Computed values

Task: estimate the r2SCAN ΔSCF on r2SCAN+rVV10 geometries result for an F atom (bonded to Si of the surface; one of 2 alike) of reacted SF6 (split into F4S (with no bond to the surface) and 2 × F (on Si)) on F/Si(100)-(2×1) (1 ML, one F per dimer atom) (at a coverage of 0.85/nm²) (remark: not checked against measurements; other products may be lower).
Answer: F 1s binding energy shift relative to F bonded to S in gas-phase SF6 -2.68 eV, ΔBE_initial(F 1s) vs. F bonded to S in SF6(g) -0.47 eV and screening contribution to the F 1s binding energy shift with respect to F bound to S in gaseous SF6 -2.21 eV